Computed values

RuSi [Pm-3m], in shear on (123) along [11-1], other stresses relaxed
functional: PBEsol
remark: past the first instability in r2SCAN
Cauchy shear stress at 14% shear strain: 16.3 GPa
Cauchy shear stress at 17.5% shear strain: 18.2 GPa
Cauchy shear stress at 21% shear strain: 19.2 GPa
Cauchy shear stress at 24.5% shear strain: 19.3 GPa
Cauchy shear stress at 28% shear strain: 18.6 GPa

tetragonal silica [P41212], tetragonal α-cristobalite, [010] shear on (001) planes, relaxed in all other stresses
functional: r2SCAN
remark: past the peak, where the crystal may have given way
Cauchy shear stress at 7% shear strain: 1.91 GPa